Calculated properties

We ran HSE06 on N on Si's site near the interface of nitrided SiO2 on Si(001) (2.6 Å into the Si from interface 1) (remark: one site in one model; includes a wider rearrangement of the stack; this method missed its lab check) and found that its (0/-1) charge transition level above the Si VBM is 0.58 eV.
We ran r2SCAN on Zn$_{2}$SnO$_{4}$ (P$_{4122}$) doped to 1.5×10²¹ cm⁻³ with Ga on the Zn sublattice (6.25% of sites) (ordered neutral dopant array, site with 6 oxygen neighbours, undoped r2SCAN cell, site symmetry 2) (remark: the same calculation in HSE06 missed its lab check; another form is close in energy, and other methods may prefer it) and found that its relative SOC correction to m$_{opt}$ for the undoped host with rigid bands at the same electron concentration n is 0.0 %.
When the reaction SiH2Cl* → SiH2* + Cl* (decomposition of an adsorbed fragment; the group's Cl moves to a surface Si atom that is three or more bonds from its site, and its Si atom bonds to a surface Si atom that is two bonds from its site) at the two atoms of one dimer (Si-SiH2Cl and Si-Cl) on otherwise clean silicon(001)-2×1, strained by +3.0% in-plane (periodic surface cell, 2.51 nm²) is calculated with r²SCAN+rVV10 (remark: not checked against measurements; a bare dimer is flat rather than buckled in some state; on this stretched face a flat dimer may be lower; the path was followed in a higher electronic state; the reference surface relaxed to a lower form), the E$_{rxn}$ is -0.70 eV.
We ran r²SCAN ΔSCF on r²SCAN+rVV10 geometries on a surface Rh atom (bonded to H and 9 Rh; level with the adsorbate-free surface's top heavy atom; one of 2 alike) beside the adsorbed product of the step NH2* → NH* + H* (earlier: NH2 is adsorbed alone) on bare Rh(111) (coverage 1.01 per nm²) (remark: the product may have lower forms) and found that its Rh 3d5/2 core-level binding energy (CLBE, Fermi-level reference, aligned to one measured peak) is 306.83 eV, its XPS chemical shift of Rh 3d5/2 from the substrate component is -0.39 eV, its initial-state contribution to the substrate-referenced rhodium 3d5/2 binding-energy shift is -0.44 eV and its core-hole screening contribution to the Rh 3d5/2 BE shift relative to the substrate signal is 0.05 eV.
We ran LAK on r²SCAN geometries on an O atom (bonded to 3 In and 1 Zn; 3.85 Å from the defect) at interstitial H (charge -1; as H on metal; nearest metals In at 1.8 Å, In at 2.2 Å, In at 2.8 Å, In at 3.0 Å and In at 3.3 Å) in non-crystalline In-Zn oxide of metal composition In:Zn = 5:1 (remark: such values missed their lab check; a learned potential made the glass; the structure isn't a minimum in HSE06; usually not the lowest form at this charge) and found that its C_Q(¹⁷O) is 1.57 MHz.
When Ag at the Al position in yttrium aluminum garnet (YAG) (lattice site of multiplicity 16 and Wyckoff letter a, bonded to 6 O, bond lengths averaging 1.92 Å) is calculated with HSE06, the nearest-neighbour distance d$_{NN}$ of Ag (neighbour: O), charge +2 is 1.97 Å, the Ag dopant offset from the lattice site at q = +2 is 0.00 Å, the nearest-neighbour distance d$_{NN}$ of Ag (neighbour: O), charge +1 is 1.98 Å, the Ag dopant offset from the lattice site at q = +1 is 0.00 Å, the nearest-neighbour distance d$_{NN}$ of Ag (neighbour: O), charge 0 is 2.11 Å and the Ag dopant offset from the lattice site at q = 0 is 0.00 Å.
We ran r2SCAN on Zr migration by the vacancy mechanism in WSi2 (I4/mmm) (on W's site, paired with a vacancy of W) (remark: not checked against measurements; an upper bound; activation energies built on it missed their lab check) and found that its migration barrier within the (001) plane is 7.03 eV, its upper bound on the 3D migration barrier is 9.65 eV and its highest saddle-point energy for solute jumps, relative to the most stable solute–vacancy pair is 4.70 eV.
We ran r²SCAN+rVV10 on cation-codoped polar orthorhombic HfO$_{2}$ containing La (6.25% of cation sites) and Ta (6.25% of cation sites) (film constrained in plane to the (001) net of the polar phase, biaxially strained by +2%, own lowest-energy orientation, alloy modeled by one Hf$_{28}$La$_{2}$Ta$_{2}$O$_{64}$ SQS) (remark: not checked against measurements) and found that its relative energy (polar Pca2_1 film = 0) is -11.3 meV per formula unit.
We ran HSE06 on r²SCAN geometries on a Zn atom (neighbours O at 1.94, 1.95, 2.02 and 2.06 Å; nearest metal Ga at 3.03 Å; 3.72 Å from the defect) at an O vacancy holding one H (charge 0; as H on metal; the missing O was bonded to 4 In; nearest metals In at 2.2 Å, In at 2.3 Å, In at 2.6 Å, In at 2.7 Å and Ga at 3.6 Å) in amorphous InGaZnO4 of low density (5.53 g/cm³) (remark: a learned potential made the glass; this form is never the stable one in HSE06) and found that its N$_{s}$↑ − N$_{s}$↓ in the atom's PAW sphere is 0.003 electrons, its p contribution to the atom's net spin in its projector augmented-wave (PAW) sphere is 0.003 electrons and its d spin density integrated over the atom's PAW sphere is 0.002 electrons.
When Mn at the B position in boron nitride (F$\bar{4}$3m) (total magnetic moment 3 μB for q = +1 and 4 μB for q = 0, metastable configuration at q = +1) is calculated with HISS (remark: such barriers missed their lab check, and real ones can be far lower), the non-radiative hole-capture barrier by Marcus theory, starting from charge state 0 is 0.48 eV.
When [Ce(H$_{2}$PO$_{4}$)$_{3}$(H$_{2}$O)$_{6}$](aq) (tricapped trigonal prismatic, doublet, ligand bound by 3 phosphoryl O, protonated at phosphoryl O ×6; ligand, in any protonation state: phosphate) is calculated with ωB97M-V/SMD//B3LYP-D4 with no outer waters, the minimum Wiberg bond order for Ce–O(P) bonds to the ligand is 0.38, the max. Wiberg bond order Ce···O (ligand phosphoryl) is 0.43, the lowest Ce–H2O bond order (Wiberg) is 0.21 and the highest WBI among the Ce–H2O bonds is 0.28.
When Mg(OH)(CH3C(NCH3)2) + e⁻ → Mg(OH) + [CH3C(NCH3)2]⁺ (rearranged) + 2 e⁻, gas phase (Me-amd: N,N'-dimethylacetamidinato) is calculated with B2GP-PLYP-D3(BJ)//ωB97X-D3(BJ) (remark: not checked against measurements), the thermochemical reaction threshold ΔE(0 K) is 12.51 eV.
When a single adatom of Co on Cu(100) with one quarter of its top-layer sites taken by Ga is calculated with transition-state theory on RPBE with r²SCAN+rVV10's prefactor (remark: not checked against measurements; the added element's arrangement is assumed; the prefactor is assumed, and may be tenfold off), the k$_{ex}$ per path, adatom ↔ surface atom (T = 25 °C) is 280000 s⁻¹, the k$_{ex}$ per path, adatom ↔ surface atom (T = 100 °C) is 7.6e+06 s⁻¹, the k$_{ex}$ per path, adatom ↔ surface atom (T = 250 °C) is 3.3e+08 s⁻¹ and the k$_{ex}$ per path, adatom ↔ surface atom (T = 400 °C) is 2.6e+09 s⁻¹.
We ran PBEsol on r²SCAN+rVV10 geometries on a vacuum-separated HfO$_{2}$ (010) slab containing 6 cation planes and constructed from the non-centrosymmetric orthorhombic structure (space group Pca2_1) (polar axis c, 2×1 cell, bare, 2 Al for Hf and 1 O vacancy per 53 Å² cell, dopants in the middle layers) (remark: not checked against measurements; the doped film is only metastable; its sign can depend on which middle layer the dopants took) and found that its ΔE$_{vac}$(doped) − ΔE$_{vac}$(undoped), both taken as the originally higher-E$_{vac}$ face minus the originally lower one is 0.23 eV.
When V_O near the a-Al$_{2}$O$_{3}$/a-SiO$_{2}$ interface (within non-crystalline Al$_{2}$O$_{3}$, 5.2 Å from interface no. 1) is calculated with r2SCAN (remark: one site in one model; the glass itself may hold the carrier; a nearby site is lower; a lower state of another sort isn't counted; includes a wider rearrangement of the stack; a lower structure may be missing; the same calculation in HSE06 missed its lab check), the (+2/0) charge transition level above the a-Al$_{2}$O$_{3}$ VBM is 3.46 eV.
When P_ad on Ti$_{5}$Si$_{3}$(0001) (mixed Si/Ti termination) (P at 2.1 at./nm², strongest binding site) is calculated with rev-vdW-DF2 (remark: this method missed its lab check on pure metals), the energy of adsorption per phosphorus atom from PH$_{3}$ gas with 3/2 H$_{2}$ gas given off (negative for an exothermic process) is -2.06 eV.
When an H at an O vacancy site in amorphous In Ge oxide with In and Ge in the atomic ratio 5:1 (averaged over sites) is calculated with HISS (remark: a learned potential made the glass; not checked against measurements; in r2SCAN it would probably ionise first at some sites), the lowest elementary-step migration energy of metal-bound H to another metal, charge +1 is 1.40 eV and the min. single-hop energy barrier for hydroxyl formation from H bound to metal, charge state +1 is 1.25 eV.
We ran r²SCAN+rVV10 on the etch step (*Ge)2GeBr2 + Br(g) → (*Ge)GeBr3 + *Ge• (Br• breaking the Ge-Ge back bond; once the site has reacted with 1 Br2) on mono-Br-terminated Ge(100)-(2×1) (one Br bonded to each dimer atom) (1.28 nm^2 surface supercell) (remark: this method missed its lab check on barriers; includes the strain of a crowded layer; its electronic state is in doubt; one ligand starts as a bridge to another atom; other bonds change too; semilocal DFT tends to lower or remove radicals' barriers; without the halogen atom's spin-orbit coupling) and found that its E$_{TS}$ relative to the separated reactants is -0.15 eV.
When a monolayer of NbOI$_{2}$-type NbOFCl (Cl and F on alternate bridges, with the metals paired across Cl) (relaxed from a polar initial structure) is calculated with r²SCAN+rVV10 (remark: this method missed its lab check; another form is lower than the polar one), the ferroelectric displacement of the metal cations along the M–O chain axis is 0.104 Å.
We ran ωB97M-V/C-PCM//B3LYP-D4 on the aqueous cleavage of the In-O bond of In(OH)2(H2O)-OGa(OH)2(H2O) (a cluster model of an oxide of In, Ga, Zn or Sn, such as IGZO or ITO) by HCl (3 further explicit waters, etchant at 1 mol/L, its parts already together, a path on which the metal first binds the new group) (remark: this method missed its lab check; includes the metal's uptake of water; the metal may hold too few waters; forms with a further bridge, which can be much lower, were left out) and found that its G$_{rel}$ of the 1st TS (forming In–Cl bond, 25 °C, zero at separated reactants) is -97.9 kJ/mol and its ΔG of the product complex vs. separated reactants (25 °C) is -111.9 kJ/mol.
When the reaction Hf* + 4 Cl* + 4 NH3(g) → Hf vacancy + Hf(NH2)4(g) + 4 HCl(g) at a top Hf atom (originally bonded to 4 O and 3 Cl) on chlorinated ($\bar{1}$11)-oriented slab of monoclinic HfO$_{2}$ with 9.2 × 10¹⁴ chlorine atoms per cm² (1.31 nm^2 surface supercell) is calculated with HSE06-D3(BJ)//r²SCAN+rVV10 (remark: r2SCAN+rVV10 missed its lab check on which materials etch; includes the strain of a crowded layer; may include a rearrangement of the surface), the net reaction energy per atom removed is 6.11 eV.
When Rh on Al's site in AuAl2 (Fm-3m) (rich limits set by the pure elements or spontaneous vacancies, ignoring other compounds) is calculated with RPBE on r²SCAN geometries (remark: not checked against measurements), the heat of solution of bulk rhodium at the Au-rich limit is 0.25 eV and the heat of solution of bulk rhodium at the Al-rich limit is 0.88 eV.
We ran HSE06 + transition-state theory with a kT/h prefactor on a near-interface dangling-bond defect on a Si atom bonded to three C atoms, in SiO$_{2}$ on the polar (0001)/(000-1) surfaces of 4H-SiC (0.8 Å into the 4H-SiC from interface 1, the Si face, (0001), of 4H-SiC against SiO2, total charge 0, reaction: Si-H + H′2 → Si-H′ + HH′) (remark: one path at one site in one model; an end point may not be fully relaxed; the reactants have a lower arrangement; this method missed its lab check) and found that its decadic logarithm of the forward rate constant in 1/s, corrected for zero-point energy, at 125 °C is -20.7 and its decadic logarithm of the forward rate constant in 1/s, corrected for zero-point energy, at 400 °C is -6.8.
We ran LC-ωPBE-D3(BJ)/SMD//B3LYP-D4 on HF attack on an Y(OH)$_{2}$(H$_{2}$O)-OY(OH)$_{2}$(H$_{2}$O) cluster representing Y$_{2}$O$_{3}$ with Y–O bond rupture in aqueous medium (extra explicit waters: 3, etchant: 1 M, path: new group binds to the metal first) (remark: this method missed its lab check; the metal has fewer neighbors than in many solids, so may react far more easily than its film; the metal may hold too few waters; ωB97M-V's barriers on metals are below measured ones; forms with a further bridge, which can be much lower, were left out) and found that its effective activation Gibbs energy at 25 °C (maximum rise above the lowest preceding minimum, reactants included) is 39.2 kJ/mol and its common logarithm of the transition-state theory (TST) rate per bond per second in 1 molar etchant at 25 °C is 5.9.
When an Al interstitial defect in orthorhombic antimony selenide (under the most favourable growth conditions for the dopant, Δμ_Al = -1.81 eV relative to the elemental phase) is calculated with r²SCAN+rVV10 with HSE06 band edges (remark: a lower state may be missing; not checked against measurements), the E$_{form}$ at the VBM (q = +3) is -1.15 eV, the E$_{form}$ at the VBM (q = +2) is -0.25 eV, the E$_{form}$ at the VBM (q = +1) is 0.28 eV and the midgap formation energy is 0.96 eV.
When a Hf atom (bonded to 7 O at 1.99 to 2.38 Å; 1.9 Å from the defect's centre; 5.1 Å into the amorphous HfO2 from the SiO2/HfO2 interface nearest the channel's lower face) at an O vacancy (charge +2; 4.8 Å into the amorphous HfO2 from the SiO2/HfO2 interface nearest the channel's upper face) in a stack of HfO$_{2}$ on Si(110) with an interfacial SiO$_{2}$ layer is calculated with r²SCAN ΔSCF on HSE06 geometries (remark: atoms' shifts narrowly missed their lab check; one small model of the interface; includes a wider rearrangement of the stack; a final state kept from drawing electrons into an empty level; the frozen core made Hf's shifts 21% too large in test molecules), the E$_{B}$ − ⟨E$_{B}$⟩ for Hf 4f (average taken inside the amorphous HfO$_{2}$ without the defect) is 0.61 eV.
When copper substituting for aluminum at the Σ7 (321)[$\bar{1}$11] symmetric tilt grain boundary in CsCl-type NiAl (area per solute atom of 0.92 nm²) is calculated with r2SCAN (remark: not checked against measurements), the lowest segregation energy, referenced to a substitutional site in bulk NiAl (negative values favour segregation) is -0.37 eV.
When a Zn atom (bonded to 4 O at 1.91 to 2.01 Å) in non-crystalline Ga-Zn oxide of metal composition Ga:Zn = 1:1 (melt-quench model no. 3, without defects) is calculated with HSE06 on r²SCAN geometries (remark: such values missed their lab check; a learned potential made the glass), the ⁶⁷Zn quadrupole coupling constant (C_Q) is -13.1 MHz.
We ran harmonic transition-state theory on optB88-vdW//rev-vdW-DF2 on Al(C$_{2}$H$_{5}$)$_{3}$(ads) → Al(C$_{2}$H$_{5}$)$_{2}$(ads) + C$_{2}$H$_{5}$(ads) on θ-CuAl$_{2}$(001) (Al-terminated, I precoverage 6.2 nm⁻²) (cell cross-section 1.46 nm^2) (remark: the same calculation in rev-vdW-DF2 missed its lab check on clean surfaces' barriers; may be too fast, as any rise to the separated fragments isn't counted) and found that its log10 of the forward rate constant in s⁻¹ at 200 °C is -3.1, its log10 of the forward rate constant in s⁻¹ at 300 °C is -0.7, its log10 of the forward rate constant in s⁻¹ at 400 °C is 1.0 and its log10 γ (reaction probability per gas-phase collision with the surface, no blocking by the layer, 300 °C) is -11.6.
We ran r2SCAN on Ge on Zr's site next to Si on Zr's site in monoclinic ZrO2 (P21/c) (charge 0, C1 symmetry) and found that its average distance between the defect Si atom and 4 neighboring O atoms is 1.666 Å and its net integrated spin magnetization is 0 Bohr magnetons.
When a single S adatom on Al(111) is calculated with transition-state theory on PBEsol with r²SCAN+rVV10's prefactor (remark: the same calculation in r2SCAN+rVV10 missed its lab check on barriers), the surface-diffusion hop rate per path, lowest-barrier direction, 25 °C is 42000 s⁻¹, the surface-diffusion hop rate per path, lowest-barrier direction, 100 °C is 1.8e+06 s⁻¹, the surface-diffusion hop rate per path, lowest-barrier direction, 250 °C is 1.3e+08 s⁻¹ and the surface-diffusion hop rate per path, lowest-barrier direction, 400 °C is 1.3e+09 s⁻¹.
We ran harmonic transition-state theory on RPBE//rev-vdW-DF2 on the surface reaction SiHCl$_{3}$(a) → SiHCl$_{2}$(a) + Cl(a) on the Si termination of NiSi$_{2}$(111) in the presence of 15.6 preadsorbed Si atoms per nm² (cell cross-section 1.15 nm^2) (remark: the saddle is mainly another motion than the bond's breaking) and found that its log10 of the probability of reaction per surface impingement from the gas at 300 °C is -13.5.